HSE06 predicts that an Ir_Al center in α-aluminum(III) oxide (charge -1, spin 1/2, about C1 symmetry, nucleus: O with 4 Al at 1.80 to 2.02 Å, 4.3 Å from the atom with the most spin) has an oxygen-17 hyperfine interaction tensor eigenvalue closest to zero of -4.96 MHz, a principal component of A(¹⁷O) with the second-largest magnitude of -5.04 MHz, a ¹⁷O principal hyperfine coupling constant (largest in magnitude) of -7.12 MHz and an A_iso^core(¹⁷O) of 0.39 MHz.

HSE06 gives the Sc_Hf–Ta_Hf pair in monoclinic hafnium(IV) oxide (No. 14) (charge +1, spin 1/2, about C1 symmetry, nucleus: O with 3 Hf at 2.04 to 2.18 Å, 2.72 Å from the atom with the most spin) an oxygen-17 hyperfine interaction tensor eigenvalue closest to zero of -0.66 MHz, a principal component of A(¹⁷O) with the second-largest magnitude of -1.10 MHz, a ¹⁷O principal hyperfine coupling constant (largest in magnitude) of -28.4 MHz and an A_iso^core(¹⁷O) of 7.67 MHz.